Task: estimate the RPBE//rev-vdW-DF2 result for Ru(CH<sub>3</sub>C(O)CHC(CH<sub>2</sub>)O)(acac)* → Ru(acac)* + CH<sub>3</sub>C(O)CHC(CH<sub>2</sub>)O* on the Ru(0001) surface (acac: acetylacetonate) (remark: this method puts whole depositions too far uphill).
Answer: reaction energy (each species adsorbed separately) -0.86 eV

Q: What does rev-vdW-DF2 give for Mo(cyclo-CCHCHCHCH)* → Mo* + cyclo-CCHCHCHCH* on Mo(110) (remark: this method puts whole depositions too far uphill)?
A: The reaction energy (each species adsorbed separately) is -0.05 eV.

Q: What does r²SCAN+rVV10//rev-vdW-DF2 give for the reaction Ru(cyclo[CH2CHCHCHCHCH])(C6H6)* → Ru(C6H6)* + cyclo[CH2CHCHCHCHCH]* on Ru/Si-terminated CsCl-type RuSi(110) (remark: this method puts whole depositions too far uphill)?
A: The reaction energy (each species adsorbed separately) is -1.41 eV.

Q: What does optB88-vdW//r²SCAN+rVV10 give for the reaction N-H* + Ru(cymene)(chd) → N-Ru(cymene)(chd·H)* (Ru(cymene)(chd) = (1,3-cyclohexadiene)(p-cymene)ruthenium) at a full inhibitor layer of acetic acid (bound by AcOH + NH2* → C2H3O2* + NH3; 4.3 per nm²), less one molecule per cell, on amorphous Si3N4 with 4.3 NH2 and 4.3 NH per nm² (1.16 nm² cell) (remark: not checked against measurements; a spectator ligand has slipped on or left its metal; its edge-sharing tetrahedra may be unusually reactive; one patch of a glass that a learned potential made; the slab has a lower form)?
A: The reaction energy (from the separated reactants to the adsorbed products) is -0.10 eV.

Q: What does rev-vdW-DF2//r²SCAN+rVV10 give for the reaction Ru(C6H6)(chd·H)* + H2 → Ru(chd·H)(H2)* + C6H6 (with further changes of bonds) on methylated amorphous SiO2 (a model of SiOCH), with 2.8 Si-CH3 and 1.4 OH per nm², carrying the product of O-H* + Ru(C6H6)(chd) → O-Ru(C6H6)(chd·H)* (lateral cell area: 1.45 nm²) (remark: not checked against measurements; one patch of a glass that a learned potential made; other bonds change too; the slab may have a lower form)?
A: The reaction energy (from the separated reactants to the adsorbed products) is 0.66 eV, the reaction energy (from the separated reactants to the separated products) is 1.12 eV and the desorption energy of the gaseous product is 0.46 eV.

Task: estimate the optB88-vdW//rev-vdW-DF2 result for dissociation of adsorbed SiH<sub>2</sub>OH into SiHOH* and H* on Si-terminated t-MoSi<sub>2</sub>(112) (tetragonal) (remark: not checked against measurements).
Answer: reaction energy (each species adsorbed separately) -0.27 eV

Task: estimate the optB88-vdW//rev-vdW-DF2 result for the reaction HCHO* → HCO* + H* on Ir(211) (remark: not checked against measurements).
Answer: reaction energy (each species adsorbed separately) -0.62 eV

Task: estimate the RPBE//rev-vdW-DF2 result for loss of one H atom from adsorbed C<sub>2</sub>H<sub>5</sub> to the surface, forming C<sub>2</sub>H<sub>4</sub>* and H*, on Al-terminated Al<sub>3</sub>Ta(110) (remark: not checked against measurements).
Answer: reaction energy (each species adsorbed separately) 0.91 eV